monoclinic HfO₂, V_O-mediated N_O diffusion, path: the lowest for long-range travel along one line, charge +1 / HSE06 hybrid DFT (remark: a rival form or path lies close; not checked against measurements) / ΔVm (> 0 if the migration barrier rises under compression): -2.6 Å^3 / dE_m/dε for in-plane biaxial strain, (001) plane (ε > 0 in tension): 23 meV/% / strain sensitivity of the diffusion (migration) barrier, ∂Em/∂ε, uniaxial stress along [100], tension positive: 12 meV/%
α-quartz GeO₂ in P3₁21, nitrogen diffusing interstitially, path: the lowest for long-range travel, charge -1 / HSE06 hybrid DFT (remark: a rival form or path lies close; not checked against measurements) / ΔVm (> 0 if the migration barrier rises under compression): -10.6 Å^3 / dE_m/dε for in-plane biaxial strain, (001) plane (ε > 0 in tension): 66 meV/% / minimum strain derivative of the migration barrier over orientations, uniaxial stress along [100] (tensile strain positive): 1 meV/% / max. dE_m/dε over orientations (uniaxial stress ∥ [100], tensile ε > 0): 51 meV/%
diamond cubic Si in Fd-3m, H migration by the interstitial mechanism, path: the lowest for long-range travel, charge +1 / HSE06 hybrid DFT (remark: the same calculation in r2SCAN missed its lab check) / ΔVm (> 0 if the migration barrier rises under compression): -5.2 Å^3 / strain derivative of the migration barrier for biaxial strain in the (001) plane (tensile positive), minimum over orientations: 34 meV/% / highest slope of migration energy vs. tensile biaxial strain in the (001) plane among hop orientations: 44 meV/% / minimum strain derivative of the migration barrier over orientations, uniaxial stress along [110] (tensile strain positive): 3 meV/% / max. dE_m/dε over orientations (uniaxial stress ∥ [110], tensile ε > 0): 28 meV/%
rock-salt TiC in Fm-3m, B migration by the vacancy mechanism, path: the lowest for long-range travel, on C's site, paired with a vacancy of C / RPBE (remark: a rival form or path lies close; not checked against measurements) / ΔVm (> 0 if the migration barrier rises under compression): 4.8 Å^3 / strain derivative of the migration barrier for biaxial strain in the (001) plane (tensile positive), minimum over orientations: -166 meV/% / highest slope of migration energy vs. tensile biaxial strain in the (001) plane among hop orientations: -69 meV/% / minimum strain derivative of the migration barrier over orientations, uniaxial stress along [100] (tensile strain positive): -75 meV/% / max. dE_m/dε over orientations (uniaxial stress ∥ [100], tensile ε > 0): 3 meV/%
monoclinic ordered Hf₀.₅Zr₀.₅O₂ in Pc, hydrogen diffusing interstitially, an ordered alloy, path: the lowest for long-range travel along one line, charge -1 / r2SCAN meta-GGA (remark: a rival form or path lies close; not checked against measurements) / ΔVm (> 0 if the migration barrier rises under compression): -1.9 Å^3 / dE_m/dε for in-plane biaxial strain, (001) plane (ε > 0 in tension): 116 meV/% / strain sensitivity of the diffusion (migration) barrier, ∂Em/∂ε, uniaxial stress along [100], tension positive: -13 meV/%
fcc Ir in Fm-3m, Re migration by the vacancy mechanism, path: the lowest for long-range travel, on Ir's site, paired with a vacancy of Ir / GGA-PBEsol (remark: a rival form or path lies close; this method missed its lab check) / ΔVm (> 0 if the migration barrier rises under compression): 3.5 Å^3 / strain derivative of the migration barrier for biaxial strain in the (111) plane (tensile positive), minimum over orientations: -149 meV/% / highest slope of migration energy vs. tensile biaxial strain in the (111) plane among hop orientations: -102 meV/% / minimum strain derivative of the migration barrier over orientations, uniaxial stress along [100] (tensile strain positive): -183 meV/% / max. dE_m/dε over orientations (uniaxial stress ∥ [100], tensile ε > 0): 37 meV/%
Mo in Im-3m, H migration by the interstitial mechanism, path: the lowest for long-range travel / RPBE (remark: the same calculation in PBEsol missed its lab check) / ΔVm (> 0 if the migration barrier rises under compression): 0.1 Å^3 / strain derivative of the migration barrier for biaxial strain in the (110) plane (tensile positive), minimum over orientations: -46 meV/% / highest slope of migration energy vs. tensile biaxial strain in the (110) plane among hop orientations: 10 meV/% / minimum strain derivative of the migration barrier over orientations, uniaxial stress along [100] (tensile strain positive): -32 meV/% / max. dE_m/dε over orientations (uniaxial stress ∥ [100], tensile ε > 0): 15 meV/%
beta-Ga₂O₃, germanium diffusing interstitially, path: the lowest for long-range travel along one line, charge +2 / GGA-PBEsol (remark: a rival form or path lies close; not checked against measurements) / ΔVm (> 0 if the migration barrier rises under compression): -2.3 Å^3 / dE_m/dε for in-plane biaxial strain, (001) plane (ε > 0 in tension): 49 meV/% / strain sensitivity of the diffusion (migration) barrier, ∂Em/∂ε, uniaxial stress along [100], tension positive: -12 meV/%
bcc Ta, carbon diffusing interstitially, path: the lowest for long-range travel / GGA-PBEsol (remark: this method missed its lab check) / ΔVm (> 0 if the migration barrier rises under compression): 1.0 Å^3 / strain derivative of the migration barrier for biaxial strain in the (110) plane (tensile positive), minimum over orientations: -40 meV/% / highest slope of migration energy vs. tensile biaxial strain in the (110) plane among hop orientations: 45 meV/% / minimum strain derivative of the migration barrier over orientations, uniaxial stress along [100] (tensile strain positive): -41 meV/% / max. dE_m/dε over orientations (uniaxial stress ∥ [100], tensile ε > 0): 73 meV/%
corundum (Al₂O₃), V_Al-mediated Ga_Al diffusion, path: the lowest for long-range travel, charge -3 / GGA-PBEsol (remark: a rival form or path lies close; not checked against measurements) / ΔVm (> 0 if the migration barrier rises under compression): 5.3 Å^3 / dE_m/dε for in-plane biaxial strain, (001) plane (ε > 0 in tension): -15 meV/% / minimum strain derivative of the migration barrier over orientations, uniaxial stress along [100] (tensile strain positive): -34 meV/% / max. dE_m/dε over orientations (uniaxial stress ∥ [100], tensile ε > 0): 44 meV/%
Ag in Fm-3m, Ni migration by the vacancy mechanism, path: the lowest for long-range travel, on Ag's site, paired with a vacancy of Ag / GGA-PBEsol (remark: a rival form or path lies close; this method missed its lab check) / ΔVm (> 0 if the migration barrier rises under compression): 3.2 Å^3 / strain derivative of the migration barrier for biaxial strain in the (111) plane (tensile positive), minimum over orientations: -38 meV/% / highest slope of migration energy vs. tensile biaxial strain in the (111) plane among hop orientations: -15 meV/% / minimum strain derivative of the migration barrier over orientations, uniaxial stress along [100] (tensile strain positive): -53 meV/% / max. dE_m/dε over orientations (uniaxial stress ∥ [100], tensile ε > 0): 21 meV/%
hexagonal La₂O₃, V_O-mediated F_O diffusion, path: the lowest for long-range travel within one plane, charge +3 / HSE06 hybrid DFT (remark: the pair may not be bound; a rival form or path lies close; not checked against measurements) / ΔVm (> 0 if the migration barrier rises under compression): 3.8 Å^3 / dE_m/dε for in-plane biaxial strain, (001) plane (ε > 0 in tension): -44 meV/% / minimum strain derivative of the migration barrier over orientations, uniaxial stress along [100] (tensile strain positive): -18 meV/% / max. dE_m/dε over orientations (uniaxial stress ∥ [100], tensile ε > 0): 0 meV/%
zircon-type HfSiO₄, nitrogen diffusing interstitially, path: the lowest for long-range travel along one line, charge -3 / HSE06 hybrid DFT (remark: a rival form or path lies close; not checked against measurements) / ΔVm (> 0 if the migration barrier rises under compression): -4.9 Å^3 / dE_m/dε for in-plane biaxial strain, (001) plane (ε > 0 in tension): 146 meV/% / minimum strain derivative of the migration barrier over orientations, uniaxial stress along [100] (tensile strain positive): 69 meV/% / max. dE_m/dε over orientations (uniaxial stress ∥ [100], tensile ε > 0): 70 meV/%
Ge, palladium diffusing interstitially, path: the lowest for long-range travel, charge 0 / HSE06 hybrid DFT (remark: the same calculation in r2SCAN missed its lab check) / ΔVm (> 0 if the migration barrier rises under compression): -2.7 Å^3 / strain derivative of the migration barrier for biaxial strain in the (001) plane (tensile positive), minimum over orientations: 16 meV/% / highest slope of migration energy vs. tensile biaxial strain in the (001) plane among hop orientations: 16 meV/% / minimum strain derivative of the migration barrier over orientations, uniaxial stress along [110] (tensile strain positive): 2 meV/% / max. dE_m/dε over orientations (uniaxial stress ∥ [110], tensile ε > 0): 14 meV/%
Au, nitrogen diffusing interstitially, path: the lowest for long-range travel / r2SCAN meta-GGA (remark: the same calculation in PBEsol missed its lab check) / ΔVm (> 0 if the migration barrier rises under compression): -0.3 Å^3 / strain derivative of the migration barrier for biaxial strain in the (111) plane (tensile positive), minimum over orientations: -51 meV/% / highest slope of migration energy vs. tensile biaxial strain in the (111) plane among hop orientations: 19 meV/% / strain sensitivity of the diffusion (migration) barrier, ∂Em/∂ε, uniaxial stress along [100], tension positive: 0 meV/%
4H-SiC, gallium diffusing interstitially, path: the lowest for long-range travel within one plane, charge +1 / GGA-PBEsol (remark: a rival form or path lies close; not checked against measurements) / ΔVm (> 0 if the migration barrier rises under compression): 1.9 Å^3 / dE_m/dε for in-plane biaxial strain, (001) plane (ε > 0 in tension): -22 meV/% / minimum strain derivative of the migration barrier over orientations, uniaxial stress along [100] (tensile strain positive): -26 meV/% / max. dE_m/dε over orientations (uniaxial stress ∥ [100], tensile ε > 0): 19 meV/%
CuAu-I ordered In₀.₅Ga₀.₅As, hydrogen diffusing interstitially, an ordered alloy, path: the lowest for long-range travel along one line, charge +1 / GGA-PBEsol (remark: a rival form or path lies close; not checked against measurements) / ΔVm (> 0 if the migration barrier rises under compression): -8.5 Å^3 / dE_m/dε for in-plane biaxial strain, (001) plane (ε > 0 in tension): 77 meV/% / (∂Em/∂ε)_min over orientations, uniaxial stress along [100] in the tetragonal setting, tension positive: 2 meV/% / largest (most positive) strain coefficient of the migration barrier over all orientations, uniaxial tension along tetragonal [100]: 69 meV/%
monoclinic ZrO₂, V_O-mediated Cl_O diffusion, path: the lowest for long-range travel within one plane, charge +1 / r2SCAN meta-GGA (remark: a rival form or path lies close; not checked against measurements) / ΔVm (> 0 if the migration barrier rises under compression): 1.4 Å^3 / dE_m/dε for in-plane biaxial strain, (001) plane (ε > 0 in tension): -13 meV/% / strain sensitivity of the diffusion (migration) barrier, ∂Em/∂ε, uniaxial stress along [100], tension positive: -18 meV/%
W, oxygen diffusing interstitially, path: the lowest for long-range travel / RPBE (remark: the same calculation in PBEsol missed its lab check) / ΔVm (> 0 if the migration barrier rises under compression): -0.5 Å^3 / strain derivative of the migration barrier for biaxial strain in the (110) plane (tensile positive), minimum over orientations: -134 meV/% / highest slope of migration energy vs. tensile biaxial strain in the (110) plane among hop orientations: 49 meV/% / minimum strain derivative of the migration barrier over orientations, uniaxial stress along [100] (tensile strain positive): -106 meV/% / max. dE_m/dε over orientations (uniaxial stress ∥ [100], tensile ε > 0): 59 meV/%
Ru, V_Ru-mediated Cu_Ru diffusion, path: the lowest for long-range travel / GGA-PBEsol (remark: this method missed its lab check) / ΔVm (> 0 if the migration barrier rises under compression): 1.6 Å^3 / dE_m/dε for in-plane biaxial strain, (001) plane (ε > 0 in tension): -52 meV/% / minimum strain derivative of the migration barrier over orientations, uniaxial stress along [100] (tensile strain positive): -47 meV/% / max. dE_m/dε over orientations (uniaxial stress ∥ [100], tensile ε > 0): 35 meV/%
AlN, V_Al-mediated Mg_Al diffusion, path: the lowest for long-range travel within one plane, charge -4 / r2SCAN meta-GGA (remark: the pair may not be bound; a rival form or path lies close; not checked against measurements) / ΔVm (> 0 if the migration barrier rises under compression): -2.1 Å^3 / dE_m/dε for in-plane biaxial strain, (001) plane (ε > 0 in tension): 85 meV/% / minimum strain derivative of the migration barrier over orientations, uniaxial stress along [100] (tensile strain positive): -40 meV/% / max. dE_m/dε over orientations (uniaxial stress ∥ [100], tensile ε > 0): 131 meV/%
Ni in Fm-3m, Pt migration by the vacancy mechanism, path: the lowest for long-range travel, on Ni's site, paired with a vacancy of Ni / RPBE (remark: a rival form or path lies close; this method missed its lab check) / ΔVm (> 0 if the migration barrier rises under compression): 1.4 Å^3 / strain derivative of the migration barrier for biaxial strain in the (111) plane (tensile positive), minimum over orientations: -38 meV/% / highest slope of migration energy vs. tensile biaxial strain in the (111) plane among hop orientations: -5 meV/% / minimum strain derivative of the migration barrier over orientations, uniaxial stress along [100] (tensile strain positive): -88 meV/% / max. dE_m/dε over orientations (uniaxial stress ∥ [100], tensile ε > 0): 38 meV/%
alpha-Co, V_Co-mediated Ru_Co diffusion, path: the lowest for long-range travel / GGA-PBEsol (remark: a rival form or path lies close; the same calculation in RPBE missed its lab check) / ΔVm (> 0 if the migration barrier rises under compression): 1.8 Å^3 / dE_m/dε for in-plane biaxial strain, (001) plane (ε > 0 in tension): -27 meV/% / minimum strain derivative of the migration barrier over orientations, uniaxial stress along [100] (tensile strain positive): -43 meV/% / max. dE_m/dε over orientations (uniaxial stress ∥ [100], tensile ε > 0): 55 meV/%
cubic diamond (C), iron diffusing interstitially, path: the lowest for long-range travel, charge 0 / r2SCAN meta-GGA (remark: a rival form or path lies close; this method missed its lab check) / ΔVm (> 0 if the migration barrier rises under compression): 1.6 Å^3 / dE_m/dε for in-plane biaxial strain, (001) plane (ε > 0 in tension): -82 meV/% / minimum strain derivative of the migration barrier over orientations, uniaxial stress along [110] (tensile strain positive): -179 meV/% / max. dE_m/dε over orientations (uniaxial stress ∥ [110], tensile ε > 0): 98 meV/%
GaN, zirconium diffusing interstitially, path: the lowest for long-range travel within one plane, charge +2 / r2SCAN meta-GGA (remark: a rival form or path lies close; a doubtful electronic state; not checked against measurements) / ΔVm (> 0 if the migration barrier rises under compression): 0.1 Å^3 / dE_m/dε for in-plane biaxial strain, (001) plane (ε > 0 in tension): 87 meV/% / minimum strain derivative of the migration barrier over orientations, uniaxial stress along [100] (tensile strain positive): 14 meV/% / max. dE_m/dε over orientations (uniaxial stress ∥ [100], tensile ε > 0): 60 meV/%
monoclinic InGaZnO₄ in P2/m, sulfur diffusing interstitially, with its cations ordered, path: the lowest for long-range travel along one line, charge 0 / HSE06 hybrid DFT (remark: a rival form or path lies close; not checked against measurements) / ΔVm (> 0 if the migration barrier rises under compression): 1.9 Å^3 / dE_m/dε for in-plane biaxial strain, (001) plane (ε > 0 in tension): 64 meV/% / strain sensitivity of the diffusion (migration) barrier, ∂Em/∂ε, uniaxial stress along [100], tension positive: 149 meV/%
InP, chlorine diffusing interstitially, path: the lowest for long-range travel, charge +1 / r2SCAN meta-GGA (remark: this method missed its lab check) / ΔVm (> 0 if the migration barrier rises under compression): 3.2 Å^3 / strain derivative of the migration barrier for biaxial strain in the (001) plane (tensile positive), minimum over orientations: -34 meV/% / highest slope of migration energy vs. tensile biaxial strain in the (001) plane among hop orientations: 30 meV/% / minimum strain derivative of the migration barrier over orientations, uniaxial stress along [110] (tensile strain positive): -17 meV/% / max. dE_m/dε over orientations (uniaxial stress ∥ [110], tensile ε > 0): 38 meV/%
Cu, V_Cu-mediated Ag_Cu diffusion, path: the lowest for long-range travel / GGA-PBEsol (remark: this method missed its lab check) / ΔVm (> 0 if the migration barrier rises under compression): 1.6 Å^3 / strain derivative of the migration barrier for biaxial strain in the (111) plane (tensile positive), minimum over orientations: -27 meV/% / highest slope of migration energy vs. tensile biaxial strain in the (111) plane among hop orientations: -16 meV/% / minimum strain derivative of the migration barrier over orientations, uniaxial stress along [100] (tensile strain positive): -64 meV/% / max. dE_m/dε over orientations (uniaxial stress ∥ [100], tensile ε > 0): 34 meV/%
GaAs, magnesium diffusing interstitially, path: the lowest for long-range travel, charge +2 / HSE06 hybrid DFT (remark: a rival form or path lies close; the same calculation in r2SCAN missed its lab check) / ΔVm (> 0 if the migration barrier rises under compression): 3.4 Å^3 / dE_m/dε for in-plane biaxial strain, (001) plane (ε > 0 in tension): -18 meV/% / minimum strain derivative of the migration barrier over orientations, uniaxial stress along [110] (tensile strain positive): -25 meV/% / max. dE_m/dε over orientations (uniaxial stress ∥ [110], tensile ε > 0): 8 meV/%
wurtzite ZnO in P63mc, Mg migration by the vacancy mechanism, path: the lowest for long-range travel within one plane, on Zn's site, paired with a vacancy of Zn, charge -2 / r2SCAN meta-GGA (remark: a rival form or path lies close; not checked against measurements) / ΔVm (> 0 if the migration barrier rises under compression): -0.9 Å^3 / dE_m/dε for in-plane biaxial strain, (001) plane (ε > 0 in tension): -8 meV/% / minimum strain derivative of the migration barrier over orientations, uniaxial stress along [100] (tensile strain positive): -14 meV/% / max. dE_m/dε over orientations (uniaxial stress ∥ [100], tensile ε > 0): 4 meV/%
Al, V_Al-mediated W_Al diffusion, path: the lowest for long-range travel / GGA-PBEsol (remark: this method missed its lab check) / ΔVm (> 0 if the migration barrier rises under compression): 3.2 Å^3 / strain derivative of the migration barrier for biaxial strain in the (111) plane (tensile positive), minimum over orientations: -51 meV/% / highest slope of migration energy vs. tensile biaxial strain in the (111) plane among hop orientations: 14 meV/% / minimum strain derivative of the migration barrier over orientations, uniaxial stress along [100] (tensile strain positive): -84 meV/% / max. dE_m/dε over orientations (uniaxial stress ∥ [100], tensile ε > 0): 34 meV/%
alpha-quartz SiO2 in P3221, P migration by the interstitial mechanism, path: the lowest for long-range travel along one line, charge -1 / HSE06 hybrid DFT (remark: a rival form or path lies close; not checked against measurements) / ΔVm (> 0 if the migration barrier rises under compression): -21.9 Å^3 / dE_m/dε for in-plane biaxial strain, (001) plane (ε > 0 in tension): 94 meV/% / minimum strain derivative of the migration barrier over orientations, uniaxial stress along [100] (tensile strain positive): 26 meV/% / max. dE_m/dε over orientations (uniaxial stress ∥ [100], tensile ε > 0): 62 meV/%